Crystal & Symmetry & Case & Theory & Surface energy [J m-2] \\
\hline
Ni$_{13}$Ga$_9$ (31-1) surface & C2/m & no spin & r2SCAN meta-GGA & 1.9 \\